Simulation summary

We ran HSE06 on trigonal Hg4Cd2STe5 (space group P3m1, no. 156) (ε = +1.5% along [1-100], all other strain components zero) and found that its calculated band gap is 0.00 eV.

We ran PBEsol on tetragonal Ga3Ru2 (space group I4/mmm, no. 139) (fixed Ru2Al3 cell) and found that its calculated band gap is 0.00 eV.

When AgInS2 (space group P3m1) is calculated with DD-RSH-CAM, the calculated band gap is 1.77 eV. Experiment gives AgInS2 (phase not stated) a band gap of 1.9 eV (300 K, thermal gap).

We ran HSE03 on cristobalite-type BPO4 (space group I-4, no. 82) (pressure: 4 GPa) and found that its calculated band gap is 9.50 eV.